* anatase TiO2 (I41/amd), -2% biaxial strain in the (110) plane: GFN1-xTB (tight binding) (remark: doubtful) electron effective mass 1.01 m_e [measured: unstrained TiO2 (anatase, I41/amd): electron mass 1 m_e (single crystal)]
* K2TaPO6 (Fm-3m): DFT-PBEsol electron effective mass 0.71 m_e
* Ge5SiN8 (Pm), -2% uniaxial deformation along [001]: DFT-PBE electron effective mass 0.28 m_e
* HfZrGeO6 (P3m1): DFT (r2SCAN) electron effective mass 1.25 m_e
* TlAlF4 (I4/mcm): PW91 electron effective mass 0.54 m_e
* Al3As2Sb (Cm): LAK (remark: doubtful) electron effective mass 0.34 m_e
* Ba3ZrTi2O9 (P4/mmm): DFT (r2SCAN) electron effective mass 0.70 m_e
* InGa7P5As3 (Cm), +2% uniaxial deformation along [010]: DFT-PBE electron effective mass 0.05 m_e
* W3S5Se, 2D form, uniaxial strain εxx = +2.25%, x ∥ shortest lattice vector: DFT-PBEsol electron effective mass 0.30 m_e
* B3N2P (Cm), -2.4% uniaxial strain along [010]: DFT (LDA) electron effective mass 0.48 m_e
* AlB3N4 (Imm2), under 3 GPa pressure: GFN1-xTB (tight binding) electron effective mass 0.74 m_e
* Na3F2Cl (C2/c): DFT-PBEsol electron effective mass 0.49 m_e
* CaHf2O5 (Cmcm): DFT (LDA) electron effective mass 2.01 m_e
* HfZr2TiO8 (Pm), -1.2% (001) biaxial strain: DFT-PBEsol (remark: doubtful) electron effective mass 3.01 m_e
* ZrPtS4 (P2/c), under 2 GPa pressure: r²SCAN+D3(BJ)-ATM electron effective mass 0.98 m_e
* CsRbClI (P4mm), under biaxial strain of -3.6% in the (001) plane, other dimensions fixed: DFT (r2SCAN) electron effective mass 0.38 m_e
* Ba4Se3O (Pm-3m): DFT-PBE electron effective mass 0.44 m_e
* YAlGa2N4 (I-4), +1.6% uniaxial strain along [001]: mBJ electron effective mass 0.32 m_e
* Sr2GaTaO6 (Fm-3m): DFT-PBEsol electron effective mass 1.05 m_e
* W3MoS8 (Pmm2), -1% (010) biaxial strain: GFN1-xTB (tight binding) (remark: doubtful) electron effective mass 1.23 m_e
* CaBrCl (P2/m), -1.2% (001) biaxial strain: DFT-PBE electron effective mass 0.73 m_e
* PbHfO2S (P4/mmm), constrained to the BaHfO2S lattice: DFT-PBEsol electron effective mass 0.18 m_e
* Sn2PtS5Se (P3m1), +0.5% uniaxial deformation along [0001]: DFT (LDA) electron effective mass 0.35 m_e
* Sr2HfTiO6 (Amm2): vdW-DF-cx electron effective mass 1.80 m_e